Calculated properties

Q: What does r²SCAN give for Ni<sub>3</sub>RhAl<sub>4</sub> (space group P4/mmm)?
A: The charge-current spin polarization P<sub>j</sub> (majority spin positive) is 0.00 %, the ω<sub>p</sub>,min over all directions is 4.75 eV, the largest principal plasma frequency is 5.85 eV, the ρλ product is 11.1 10⁻¹⁶ Ω m², the best-axis ρλ product is 9.8 10⁻¹⁶ Ω m² and the ρ × λ (worst-case axis) is 15.1 10⁻¹⁶ Ω m².

Task: estimate the r²SCAN+rVV10 result for Li<sub>2</sub>Pt<sub>2</sub>Sn (space group P-3m1).
Answer: charge-current spin polarization P<sub>j</sub> (majority spin positive) 0.00 %, rms electron velocity at the Fermi level 8.81 10⁵ m/s, ω<sub>p</sub>,min over all directions 2.92 eV, ρλ product 11.7 10⁻¹⁶ Ω m², best-axis ρλ product 8.6 10⁻¹⁶ Ω m² and ρ × λ (worst-case axis) 38.4 10⁻¹⁶ Ω m²

Q: What does r²SCAN+rVV10 give for C15 HfW2 (space group Fd-3m)?
A: The charge-current spin polarization P<sub>j</sub> (majority spin positive) is 0.00 %, the rms electron velocity at the Fermi level is 6.56 10⁵ m/s, the ω<sub>p</sub>,min over all directions is 4.71 eV, the ρλ product is 15.8 10⁻¹⁶ Ω m², the best-axis ρλ product is 15.8 10⁻¹⁶ Ω m² and the ρ × λ (worst-case axis) is 15.8 10⁻¹⁶ Ω m².

Q: What does r²SCAN give for Nb4AlC3 (space group P63/mmc)?
A: The charge-current spin polarization P<sub>j</sub> (majority spin positive) is 0.00 %, the ω<sub>p</sub>,min over all directions is 2.28 eV, the largest principal plasma frequency is 3.42 eV, the ρλ product is 22.4 10⁻¹⁶ Ω m², the best-axis ρλ product is 18.7 10⁻¹⁶ Ω m² and the ρ × λ (worst-case axis) is 36.7 10⁻¹⁶ Ω m².

Task: estimate the r²SCAN result for Bi3MgO7 (space group Pnma).
Answer: charge-current spin polarization P<sub>j</sub> (majority spin positive) 0.00 %, ω<sub>p</sub>,min over all directions 0.83 eV, largest principal plasma frequency 2.56 eV, ρλ product 36.4 10⁻¹⁶ Ω m², best-axis ρλ product 16.1 10⁻¹⁶ Ω m² and ρ × λ (worst-case axis) 127.0 10⁻¹⁶ Ω m²

Q: What does r²SCAN give for ScTl (space group P4/mmm)?
A: The charge-current spin polarization P<sub>j</sub> (majority spin positive) is 0.00 %, the ω<sub>p</sub>,min over all directions is 3.90 eV, the largest principal plasma frequency is 4.75 eV, the ρλ product is 15.7 10⁻¹⁶ Ω m², the best-axis ρλ product is 13.8 10⁻¹⁶ Ω m² and the ρ × λ (worst-case axis) is 21.5 10⁻¹⁶ Ω m².

Q: What does r²SCAN+rVV10 give for ScGeTe<sub>3</sub> (space group P2<sub>1</sub>/m)?
A: The charge-current spin polarization P<sub>j</sub> (majority spin positive) is 0.00 %, the rms electron velocity at the Fermi level is 4.05 10⁵ m/s, the ω<sub>p</sub>,min over all directions is 1.05 eV, the ρλ product is 41.2 10⁻¹⁶ Ω m², the best-axis ρλ product is 19.4 10⁻¹⁶ Ω m² and the ρ × λ (worst-case axis) is 147.6 10⁻¹⁶ Ω m².

Task: estimate the r²SCAN result for Zr2PTe2 (space group R-3m).
Answer: charge-current spin polarization P<sub>j</sub> (majority spin positive) 0.00 %, ω<sub>p</sub>,min over all directions 2.14 eV, largest principal plasma frequency 4.26 eV, ρλ product 22.6 10⁻¹⁶ Ω m², best-axis ρλ product 16.9 10⁻¹⁶ Ω m² and ρ × λ (worst-case axis) 68.6 10⁻¹⁶ Ω m²

Task: estimate the r²SCAN result for Rh<sub>2</sub>Ge (space group Pnma).
Answer: charge-current spin polarization P<sub>j</sub> (majority spin positive) 0.00 %, ω<sub>p</sub>,min over all directions 2.76 eV, largest principal plasma frequency 3.21 eV, ρλ product 14.9 10⁻¹⁶ Ω m², best-axis ρλ product 12.9 10⁻¹⁶ Ω m² and ρ × λ (worst-case axis) 16.2 10⁻¹⁶ Ω m²

Q: What does r²SCAN give for W<sub>3</sub>Sn (space group Pm-3n)?
A: The charge-current spin polarization P<sub>j</sub> (majority spin positive) is 0.00 %, the ω<sub>p</sub>,min over all directions is 5.45 eV, the largest principal plasma frequency is 5.45 eV, the ρλ product is 10.3 10⁻¹⁶ Ω m², the best-axis ρλ product is 10.3 10⁻¹⁶ Ω m² and the ρ × λ (worst-case axis) is 10.3 10⁻¹⁶ Ω m².

Task: estimate the r²SCAN result for Na<sub>2</sub>In<sub>3</sub>Ge (space group Cm).
Answer: charge-current spin polarization P<sub>j</sub> (majority spin positive) 0.00 %, ω<sub>p</sub>,min over all directions 3.16 eV, largest principal plasma frequency 4.32 eV, ρλ product 27.5 10⁻¹⁶ Ω m², best-axis ρλ product 20.6 10⁻¹⁶ Ω m² and ρ × λ (worst-case axis) 36.3 10⁻¹⁶ Ω m²

Q: What does r²SCAN+rVV10 give for AsTe (space group Fm-3m)?
A: The charge-current spin polarization P<sub>j</sub> (majority spin positive) is 0.00 %, the rms electron velocity at the Fermi level is 16.50 10⁵ m/s, the ω<sub>p</sub>,min over all directions is 11.47 eV, the ρλ product is 6.2 10⁻¹⁶ Ω m², the best-axis ρλ product is 6.2 10⁻¹⁶ Ω m² and the ρ × λ (worst-case axis) is 6.2 10⁻¹⁶ Ω m².